Calculated properties

1. monoclinic InMg3Zn [C2/m]: PET-OMat-S (machine-learned potential) enthalpy of formation -0.06 eV/atom
2. hexagonal AlAs2Zr6 [P-62m], (10-10) face, 6.3 Å film: r²SCAN DOS within ~0.2 eV of EF 1.279 states/eV per atom
3. monoclinic Na2Pb2S3 [C2/m]: GAM electron band mass 0.51 m_0
4. HfTa2Mn3 [P4/mmm], (110) surface, 4.3 Å film: GGA-PBEsol vacuum work function 4.37 eV
5. tetragonal BeMgSe2 [I-42d], (110) face, 10.0 Å film: LDA conduction band minimum below the vacuum level 3.44 eV
6. tetragonal HfNbPd [P4/nmm], (100) face, 5.1 Å film: BEEF-vdW vacuum work function 3.95 eV
7. monoclinic Ag3Au4In2 [C2/m], (001) face, 8.4 Å film: HSE06 DOS within ~0.2 eV of EF 0.329 states/eV per atom
8. monoclinic GeO2 [C2/m], (001) face, 10.6 Å film: MACE-MPA-0 (machine-learned potential) E_surf 0.56 J/m^2
9. hexagonal Br3RbV [P63/mmc]: PBEsol+U largest atomic spin magnetic moment 2.602 μB; vs expt.: ordered moment = 1.5 μB (hexagonal, for V, extrapolated to 0 K)
10. monoclinic FePd6Zn5 [C2/m], (100) face, 19.6 Å film: r²SCAN DOS within ~0.2 eV of EF 0.386 states/eV per atom, spin polarisation in the vicinity of the Fermi level -26.65 %, largest atomic spin magnetic moment 3.391 μB
11. orthorhombic KPtRbTe2 [Imm2]: TM electron band mass 0.41 m_0
12. SrAgCu [I-4m2]: PET-MAD-S 1.6 (machine-learned potential) G_Hill 17.76 GPa, E_VRH 47.50 GPa, C11 65.57 GPa, C12 33.80 GPa, C13 40.56 GPa, C33 82.97 GPa
13. monoclinic ordered Cd0.875Hg0.125Se0.875Te0.125 [Cm], neutral vacant selenium site (site 6 of 7), 32-atom cell, from the pure elements: r2SCAN+SOC (remark: doubtful: it includes the strain energy of another functional's geometry) defect formation energy 1.98 eV
14. monoclinic ordered NbAs0.5P0.5 [Cm], substitutional hafnium on the niobium site (site 3 of 6), 16.7% Hf: r²SCAN lattice constant a 12.21 Å, lattice parameter b 3.402 Å, lattice constant c 10.28 Å, mean distance between the dopant and its 6 nearest neighbours 2.646 Å, lattice volume change on a per-atom basis 2.004 %
15. cubic Bi2Rh3S2 [I213], neutral hydrogen interstitial, 28-atom cell: HSE12 (remark: doubtful: the cells may differ in a second way, such as a distortion that only some of them made, so their differences needn't come from the stated change) DOS within ~0.4 eV of EF 0.266 states/eV per atom
16. rhombohedral H6Li4Os [R-3c], neutral antisite osmium on the lithium sublattice (6-fold site), 44-atom cell: GGA-PBEsol total magnetic moment per cell 1 μB, largest atomic spin magnetic moment 0.515 μB
17. FeSn, (10-11) surface slab, about 8 Å thick: r²SCAN net spin moment 1.32 μB/atom
18. orthorhombic CdS2TeZn2 [Imm2]: LAK (remark: doubtful: it includes the strain energy of another functional's geometry) enthalpy of formation -0.84 eV/atom
19. monoclinic La2O7Ti2 [C2/m], (110) face, 5.8 Å film: vdW-DF-cx conduction band minimum below the vacuum level 2.03 eV
20. SnSe5 [C2/m], sheet, 2 layers: LDA theoretical band-gap energy 0.48 eV
21. cubic Cr5MgTe8 [F-43m]: optB88-vdW DOS within ~0.4 eV of EF 0.290 states/eV per atom, spin polarisation in the vicinity of the Fermi level 89.85 %, largest atomic spin magnetic moment 4.024 μB
22. orthorhombic BiCu4InSn2 [Pmm2]: GGA-PBEsol bulk modulus K 88 GPa
23. cubic AgLaYZn [F-43m], (110) face, 7.7 Å film: GGA-PBEsol E_surf 0.98 J/m^2
24. tetragonal Cl4NaTl [I41/a]: r²SCAN enthalpy of formation -1.29 eV/atom
25. tetragonal Co2CsS2 [I4/mmm], (101) face, 10.7 Å film: MVS vacuum work function 3.85 eV
26. alpha-Sn [Fd-3m], Te substituting for Sn, 1 in 32: r²SCAN (remark: doubtful) DOS within ~0.4 eV of EF 0.228 states/eV per atom
27. monoclinic ordered MgGeP1.5Sb0.5 [C2]: r²SCAN bulk modulus K 63 GPa
28. tetragonal As2Cu4Sr [P42/mnm], substitutional silver on the copper site, 1 in 16: HSE06 ΔE_sub 0.15 eV
29. cubic Cl3FrTl [Fm-3m], (110) face, 7.8 Å film: r2SCAN+D4 theoretical band-gap energy 2.37 eV
30. tetragonal FeNi5PdPt [P4/mmm], substitutional zinc on the iron site, 1 in 4: r²SCAN DOS within ~0.4 eV of EF 0.920 states/eV per atom, spin polarisation in the vicinity of the Fermi level -59.74 %, total magnetic moment per cell 25.37 μB, largest atomic spin magnetic moment 3.197 μB
31. rhombohedral CGe2Si7 [R3m]: SCAN+rVV10 (remark: doubtful: it includes the strain energy of another functional's geometry) enthalpy of formation 0.21 eV/atom
32. monoclinic Ca3Li4N6Si2 [C2/m], neutral antisite lithium on the calcium sublattice (8-fold site), 30-atom cell: r2SCAN+D3(BJ) (remark: doubtful: the moment doesn't fit the electron count, so bands are partly filled on this k-mesh) total magnetic moment per cell 0.669 μB, largest atomic spin magnetic moment 0.050 μB